rev-vdW-DF2 predicts that the Langmuir–Hinshelwood step cyclo[C(CHCH2)CH(O)CHCHCH](a) + O(a) → cyclo[C(CHCH)CH(O)CHCHCH](a) + OH(a) over Rh(100) (remark: this method missed its lab check) has an E_act vs. separately adsorbed reactants of 1.33 eV.

rev-vdW-DF2 predicts that the surface reaction Al(C2H5)3F(ads) + RuF4(ads) → Al(C2H5)2F(ads) + Ru(C2H5)F4(ads) on Al/Ru-terminated RuAl(110) (remark: this method missed its lab check; a bond is so stretched that an adsorbate may be little more than its pieces; the barrier may be far too high, as the path may not begin at the reactant's lowest pose; the path's real top is probably higher; only an estimate, as no saddle converged; further bonds break past the saddle) has an E_act vs. separately adsorbed reactants of 1.87 eV.

rev-vdW-DF2 predicts that the elementary step CHCCHCHCCH2C* + O* → CCH2CCHCHCC* + OH* on Ir(100) (remark: this method missed its lab check) has an E_act vs. separately adsorbed reactants of 1.41 eV.

rev-vdW-DF2 gives TiBr4* + Al* → TiBr3* + AlBr* at the Al-terminated (110) facet of Al3Ti with 17.1 Al per nm² already preadsorbed (1.4 nm² of surface per periodic cell) (remark: this method missed its lab check on clean surfaces' barriers; the surface itself rearranges; the layer rearranges into a higher form than its reference, and a lower one may exist; the path may rise further; only an estimate, as no saddle converged) an E_act vs. separately adsorbed reactants of 0.21 eV.

r2SCAN+rVV10//rev-vdW-DF2 predicts that the reaction Hf(CH3O)(MeCp)2(NH)* + H* → Hf(MeCp)2(NH)* + CH3OH* on Hf/N-terminated HfN(100) (remark: the same calculation in rev-vdW-DF2 missed its lab check; a much lower path may exist; only an estimate, as no saddle converged) has an E_act vs. separately adsorbed reactants of 3.24 eV.

optB88-vdW//rev-vdW-DF2 gives Al(N(CH3)2)2* + ZrBr4* → Al(N(CH3)2)2Br* + ZrBr3* on Al-terminated D0_23 ZrAl3(110) (remark: the same calculation in rev-vdW-DF2 missed its lab check) an E_act vs. separately adsorbed reactants of 0.56 eV.

rev-vdW-DF2 predicts that formation of adsorbed CH3CH(CH3)CH3 from Al(CH3CH(CH2)CH3)* and H*, leaving Al*, on the Al-terminated Ni2Al3(10-11) facet (remark: this method missed its lab check) has an E_act vs. separately adsorbed reactants of 1.82 eV.

optB88-vdW//rev-vdW-DF2 gives the reaction TaI5* + H* → TaI4* + HI* on Si-terminated TaSi2(10-12) precovered with 13.8 H per nm² (1.53 nm² of surface per periodic cell) (remark: the same calculation in rev-vdW-DF2 missed its lab check on clean surfaces' barriers; the surface itself rearranges; the layer rearranges into a higher form than its reference, and a lower one may exist; only an estimate, as no saddle converged) an E_act vs. separately adsorbed reactants of 1.95 eV.